Calculated properties

At the r2SCAN meta-GGA level, an O atom (bonded to 3 Ga; 2.46 Å from the defect) at an O vacancy with two H 3.9 and 4.1 Å away (charge 0; as two H on metals; the missing O was bonded to 3 Ga; the metals nearest to the vacant site are Ga at 2.1 Å, Ga at 2.1 Å, Ga at 2.8 Å, Ga at 2.9 Å and Ga at 2.9 Å) in non-crystalline In-Ga oxide of metal composition In:Ga = 1:5 (remark: such values missed their lab check; a learned potential made the glass; includes a lasting rearrangement of the glass) shows an electric quadrupole coupling constant C_Q of the O-17 nucleus of 5.55 MHz and a quadrupolar asymmetry of 0.42.

According to HSE06 on r²SCAN geometries, an O atom (bonded to 2 Ga; to 2 Ga and 1 Zn without the defect; 1.56 Å from the defect) at interstitial H (charge +1; as a hydroxyl; nearest metals Ga at 2.3 Å, Ga at 2.4 Å, Zn at 2.5 Å, Zn at 2.6 Å and Ga at 3.1 Å) in amorphous In-Ga-Zn-O (In:Ga:Zn = 1:4:1) (remark: such values missed their lab check; a learned potential made the glass) has an electric quadrupole coupling constant C_Q of the O-17 nucleus of -4.66 MHz.

According to LAK on r²SCAN geometries, an O atom (bonded to 3 Ga; 3.60 Å from the defect) at interstitial H (charge +1; as a hydroxyl; nearest metals Ga at 2.4 Å, Ga at 2.5 Å, Ga at 2.7 Å, Ga at 3.1 Å and Ga at 3.4 Å) in non-crystalline Ga-Zn oxide of metal composition Ga:Zn = 5:1 (remark: such values missed their lab check; a learned potential made the glass; includes a lasting rearrangement of the glass) has an electric quadrupole coupling constant C_Q of the O-17 nucleus of 5.96 MHz.

At the LAK on r²SCAN geometries level, an O atom (bonded to 2 Ga and 1 Zn at 1.81 to 2.11 Å) in amorphous In-Ga-Zn-O (In:Ga:Zn = 2:3:1) (defect-free, quenched sample 3) (remark: such values missed their lab check; a learned potential made the glass) shows an electric quadrupole coupling constant C_Q of the O-17 nucleus of -4.10 MHz.

According to HSE06 on r²SCAN geometries, an O atom (bonded to 3 In; 3.21 Å from the defect) at interstitial H (charge -1; as H on metal; nearest metals Ga at 1.6 Å, Ga at 2.9 Å, In at 2.9 Å, In at 3.0 Å and Ga at 3.2 Å) in non-crystalline In-Ga oxide of metal composition In:Ga = 3:1 (remark: such values missed their lab check; a learned potential made the glass; usually not the lowest form at this charge) has an electric quadrupole coupling constant C_Q of the O-17 nucleus of 5.41 MHz.

According to HSE06 on r²SCAN geometries, an O atom (bonded to 2 Ga and 1 Zn; 3.95 Å from the defect) at interstitial H (charge -1; as H on metal; nearest metals Zn at 1.6 Å, Zn at 1.7 Å, Zn at 2.8 Å, Zn at 3.1 Å and Zn at 3.2 Å) in non-crystalline Ga-Zn oxide of metal composition Ga:Zn = 1:5 (remark: such values missed their lab check; a learned potential made the glass; usually not the lowest form at this charge; includes a lasting rearrangement of the glass) has an electric quadrupole coupling constant C_Q of the O-17 nucleus of 4.59 MHz.

At the LAK on r²SCAN geometries level, an O atom (bonded to 3 Ga; 2.79 Å from the defect) at an O vacancy holding one H (charge +1; as H on metal; the missing O was bonded to 3 Ga; nearest metals Ga at 1.7 Å, Ga at 1.9 Å, Ga at 2.2 Å, In at 3.2 Å and Ga at 3.7 Å) in amorphous In-Ga oxide (In:Ga = 1:2) (remark: such values missed their lab check; a learned potential made the glass; includes a lasting rearrangement of the glass) shows an electric quadrupole coupling constant C_Q of the O-17 nucleus of 6.31 MHz.

According to HSE06 on r²SCAN geometries, an O atom (bonded to 2 In and 1 Ga; 3.80 Å from the defect) at interstitial H (charge -1; as H on metal; nearest metals In at 1.7 Å, Ga at 2.6 Å, In at 2.8 Å, In at 3.0 Å and In at 3.4 Å) in non-crystalline In-Ga oxide of metal composition In:Ga = 2:1 (remark: such values missed their lab check; a learned potential made the glass; usually not the lowest form at this charge; includes a lasting rearrangement of the glass) has an electric quadrupole coupling constant C_Q of the O-17 nucleus of 2.70 MHz.

According to r2SCAN meta-GGA, an O atom (bonded to 1 Ga and 2 Zn; 3.33 Å from the defect) at interstitial H (charge +1; as a hydroxyl; nearest metals Ga at 2.3 Å, Ga at 2.5 Å, Ga at 2.5 Å, Ga at 2.7 Å and Zn at 2.8 Å) in non-crystalline Ga-Zn oxide of metal composition Ga:Zn = 2:1 (remark: such values missed their lab check; a learned potential made the glass; includes a lasting rearrangement of the glass) has an electric quadrupole coupling constant C_Q of the O-17 nucleus of 5.48 MHz and a quadrupolar asymmetry of 0.57.

According to HSE06 on r²SCAN geometries, an O atom (bonded to 3 In and 1 Zn; 2.93 Å from the defect) at an O vacancy (charge 0; the missing O was bonded to 4 In; nearest metals In at 1.9 Å, In at 1.9 Å, In at 2.3 Å, In at 2.4 Å and In at 3.8 Å) in non-crystalline In-Zn oxide of metal composition In:Zn = 5:1 (remark: such values missed their lab check; a learned potential made the glass; it may ionize in a larger cell) has an electric quadrupole coupling constant C_Q of the O-17 nucleus of 2.75 MHz.

According to LAK on r²SCAN geometries, an O atom (bonded to 1 In, 1 Ga and 2 Zn; 3.56 Å from the defect) at interstitial H (charge +1; as a hydroxyl; nearest metals Ga at 2.4 Å, Ga at 2.5 Å, Zn at 2.8 Å, In at 3.4 Å and Zn at 3.5 Å) in amorphous In-Ga-Zn-O (In:Ga:Zn = 1:3:6) (remark: such values missed their lab check; a learned potential made the glass; the sign means little, as η is near 1) has an electric quadrupole coupling constant C_Q of the O-17 nucleus of -3.02 MHz.

At the r2SCAN meta-GGA level, an O atom (bonded to 2 In and 1 Ga; 2.86 Å from the defect) at an O vacancy (charge +2; the missing O was bonded to 2 In and 1 Ga; nearest metals In at 2.1 Å, In at 2.7 Å, Ga at 3.0 Å, Ga at 3.0 Å and Ga at 3.2 Å) in non-crystalline In-Ga oxide of metal composition In:Ga = 1:1 (remark: such values missed their lab check; a learned potential made the glass; includes a lasting rearrangement of the glass) shows an electric quadrupole coupling constant C_Q of the O-17 nucleus of 5.80 MHz and a quadrupolar asymmetry of 0.32.